First-principles data

PBEsol+SOC predicts that a (100)-oriented surface of Cr-Co-Pt compound CrCoPt$_2$ (#139) (3.7 Å film) (remark: not the ground state) has a DOS near E$_F$ (about ±0.2 eV) of 1.863 states/eV per atom, a largest local magnetic moment (spin contribution) of 3.492 Bohr magnetons and a magnitude of the largest atomic orbital magnetic moment of 0.084 Bohr magnetons.
LDA gives the Ti-Cu-Al compound Ti$_3$Cu$_2$Al$_4$ (#12) a DOS near E$_F$ (about ±0.2 eV) of 0.640 states/eV per atom.